Simulation summary

## hydroxylated monoclinic ZrO2(-111) with 4.5 bridging OH nm⁻², H2O adsorbed on a full inhibitor layer of acetylacetone (enol) (bound by Hacac + OH* → C5H7O2* + H2O; 3.0 per nm²), in-plane cell area 1.33 nm²
transition-state theory on optB88-vdW//r2SCAN+rVV10 results
remark: r2SCAN+rVV10 missed its lab check on layers' densities and losses
Arrhenius parameter Ea of molecular desorption at 250 °C: 0.67 eV
log10 of the rate coefficient for molecular desorption in s⁻¹ at 150 °C: 8.7
log10 of the rate coefficient for molecular desorption in s⁻¹ at 250 °C: 10.3
log10 of the rate coefficient for molecular desorption in s⁻¹ at 350 °C: 11.3
log10 of the rate coefficient for molecular desorption in s⁻¹ at 450 °C: 12.0

## step in which adsorbed ScBr3 and adsorbed AlCl2 react to give adsorbed AlBrCl2 and adsorbed ScBr2 on Al/Sc-terminated Al3Sc(111)
harmonic transition-state theory on optB88-vdW//rev-vdW-DF2 results
remark: the same calculation in rev-vdW-DF2 missed its lab check on barriers; the barrier may be too low, as DFT didn't follow the whole path
log10(kf/s⁻¹) at 200 °C, per site at unit coverages: 3.7
log10(kf/s⁻¹) at 300 °C, per site at unit coverages: 5.4
log10(kf/s⁻¹) at 400 °C, per site at unit coverages: 6.7
log10 of the backward rate constant in site⁻¹ s⁻¹ at 300 °C and unit coverages: 13.1